Computed values

compound  space group  system  method  remark  result
amorphous In-Ga-Zn oxide (In:Ga:Zn = 1:4:1)  -  In atom (bonded to 5 O; 3.87 Å from the defect) at an O vacancy (charge 0; the missing O was bonded to 3 Ga; nearest metals Ga at 1.5 Å, Ga at 1.7 Å, Ga at 2.3 Å, Ga at 3.1 Å and Zn at 3.1 Å)  LAK on r²SCAN geometries  such values missed their lab check, which had only other elements; a learned potential made the glass  ¹¹⁵In quadrupolar coupling constant C_Q -94 MHz
Si(111) with every atop Si site capped by one H atom  -  ordered monolayer of the alkene C6H12 (Si-H* + R-CH=CH2 → Si-CH2CH2R*, R = butyl), areal density 3.13 nm⁻², 2-molecule supercell  rev-vdW-DF2  -  count of tail torsion angles in the gauche state 0 per cell; number of adsorbate–surface bonds averaged over the molecules 1 per molecule; average C(molecule)–Si(surface) bond distance 1.92 angstrom
a free-standing (111) film of 5 cation layers cut from non-polar orthorhombic (Pbcn) Hf0.5Zr0.5O2  -  indexed on a 4.9 × 5.7 × 5.2 Å cell, Hf and Zr in alternate planes, with 4 H2O taken up on each face per 48 Å² cell  r²SCAN+rVV10  not checked against measurements; some molecules are loosely bound and turn easily; sensitive to the arrangement of H  effective coordination number in cation layer 1, counted from the surface with the higher vacuum level 5.7; effective coordination number in cation layer 2, counted from the surface with the higher vacuum level 5.8; effective coordination number in cation layer 3, counted from the surface with the higher vacuum level 5.8; effective coordination number in cation layer 4, counted from the surface with the higher vacuum level 5.8; effective coordination number in cation layer 5, counted from the surface with the higher vacuum level 5.7
gaseous BaO⁺  -  doublet, cation of: barium monoxide  ωB97X-D3(BJ)  -  d(Ba–O) 2.061 angstrom
RhCl₃···Si₂H₆ precursor complex on the gas-phase silylation pathway to Rh(SiH₃)Cl₂ + SiH₃Cl  -  calculated as a singlet  r²SCAN-D4//ωB97X-D3(BJ)  not checked against measurements; a ground state's spin is unsure  H − H(separated reactants) at 298 K -115.2 kJ mol⁻¹
the gas-phase dissociative ionization e⁻ + BMe2(NH3) → BMe(NH3)⁺ + CH3 + 2 e⁻  -  -  PBE0-D3(BJ)//ωB97X-D3(BJ)  not checked against measurements  thermodynamic energy threshold E_thr at 0 K 9.49 eV
B20 CoSi  P213  As on Si's site  RPBE  not checked against measurements  defect relaxation volume 3.4 Å³; biaxial strain coefficient of the formation energy, (001) plane, tensile strain positive -53 meV/%; ∂E_form/∂ε for [100] uniaxial loading with free lateral relaxation, tensile strain positive -19 meV/%
elementary step MoCl₂* + * → MoCl* + Cl* on Mo(111)  -  -  RPBE//rev-vdW-DF2  -  barrier height from the adsorbed reactant to the transition state 0.34 eV
reaction HCl* → Cl* + H* on Si-terminated tetragonal MoSi2(112) precovered with 3.2 CH per nm²  -  supercell area of 1.24 nm²  rev-vdW-DF2  this method missed its lab check on clean surfaces' barriers  barrier height from the adsorbed reactant to the transition state 0.03 eV; reverse activation barrier from the separately adsorbed products 2.14 eV; difference in gas-referenced transition-state energy between the covered and clean surfaces (covered − clean) -0.21 eV
the reaction 1/2 [RhCl(PF3)2]2(g) + 4/3 AlH3(N(CH3)3)(g) → RhAl(s) + 1/3 AlCl3(g) + 4/3 N(CH3)3(g) + 2 PF3(g) + 2 H2(g)  -  -  r²SCAN+rVV10//rev-vdW-DF2  this method missed its lab check, putting depositions too far uphill  reaction energy without zero-point or thermal corrections -1.68 eV; ΔG at 200 °C with each gas at 1 bar -4.42 eV; ΔG at 300 °C with each gas at 1 bar -4.94 eV; ΔG at 400 °C with each gas at 1 bar -5.46 eV
α-cristobalite SiO2(101) with 2.4 OSiMe3 and 2.4 OH per nm²  -  Si atom (in C3H9Si; bonded to 3 C, and to O of the surface) of the adsorbed product of the step O-H* + SiMe3(NMe2) → O-SiMe3* + HNMe2, coverage 0.61 per nm²  r²SCAN ΔSCF on r²SCAN+rVV10 geometries  its lab check passed, but had no case like this; one of several forms of this termination; the product may have lower forms  Si 2p3/2 core ionization energy (relative to the vacuum level of the surface with no adsorbate, calibrated using one experimental peak) 105.68 eV; Si 2p3/2 chemical shift referenced to the substrate's own Si 2p3/2 line -2.16 eV; initial-state contribution to the Si 2p3/2 core-level shift relative to the substrate peak -1.80 eV; ΔBE_final(Si 2p3/2) vs. substrate peak -0.36 eV
low-density amorphous InGaZnO₄ (4.75 g/cm³)  -  O atom (bonded to 1 In, 1 Ga and 2 Zn; 3.99 Å from the defect) at interstitial H (charge +1; as a hydroxyl; nearest metals Ga at 2.4 Å, In at 2.6 Å, Zn at 2.8 Å, Ga at 3.2 Å and Zn at 3.3 Å)  r²SCAN  not checked against measurements; a learned potential made the glass; without the cell's charged background, about 0.2 eV higher per unit of positive charge; with the core hole its sign may differ  initial-state O 1s core-level shift (CLS) from the mean O binding energy in the defect-free film 0.74 eV; O 1s BE shift (initial state only, same atom, defective minus pristine) 0.04 eV
clean GaAs(001)-β2(2×4)  -  reaction Ga(CH3)3(g) → Ga(CH3)2* + CH3* (dissociative adsorption) at the two atoms of one dimer (bare As and bare As), the dimer is a top one, 2.55 nm² cell  rev-vdW-DF2//r²SCAN+rVV10  not checked against measurements  energy of adsorption before reaction, with negative values for bound states -0.51 eV; reaction energy relative to the separated reactants -1.00 eV
indium nitride  P6₃mc  Se on N's site at the I1 stacking fault on (0001), defect charge of +1  HSE06 on r²SCAN geometries  not checked against measurements  dopant segregation energy at the site closest to the fault plane, taken from the side of the polar fault with the lower dopant energy, negative values meaning segregation is favored -0.014 eV; minimum segregation energy over sites near the planar fault, for the side of the polar fault on which the defect has the lower energy, negative if bound to the fault -0.046 eV
beta-Si3N4  P63/m  Cd on Si's site, net spin 2 μB at charge 0 and 1 μB at charge -1  r²SCAN  the spin is unsure; such values missed their lab check  effective phonon frequency ħΩ for charge state 0 in the 0/-1 configuration coordinate diagram 44 meV; reorganisation energy λ for q = -1, starting at the q = 0 equilibrium geometry 0.37 eV; Huang–Rhys S of the final charge state -1 after a vertical transition at the geometry of charge state 0 4.4; effective phonon frequency ħΩ for charge state -1 in the 0/-1 configuration coordinate diagram 59 meV; 0 K emission peak width (FWHM) for capture of a CBM electron by the 0 charge state 0.47 eV
gas-phase reaction PdMe2(cod) → PdMe2 + cod  -  cod: 1,5-cyclooctadiene  a collision-limit estimate on PBE0-D3(BJ)  not checked against measurements  upper bound on log10(k∞/s⁻¹) at 200 °C 2.4; upper bound on log10(k∞/s⁻¹) at 300 °C 5.4; upper bound on log10(k∞/s⁻¹) at 400 °C 7.4